Simulation summary

compound; space group; functional; DOS at E_F with SOC [per eV per atom]
Sc4AuGa3; Pmm2; r2SCAN meta-GGA; 0.64
Sc2InSn; P4/mmm; r2SCAN meta-GGA; 0.59
CaLa5Au6; Immm; r2SCAN meta-GGA; 0.73
Sc6AuP2Se3; C2/m; r2SCAN meta-GGA; 0.45
Ca2Pd3SnGe4; P-4m2; r2SCAN meta-GGA; 0.33
HfOsGe; P-62m; r2SCAN meta-GGA; 0.41
Pu2C2Cl; C2/c; r2SCAN meta-GGA; 0.82
Sc5Al2Sn; I4/mcm; r2SCAN meta-GGA; 0.62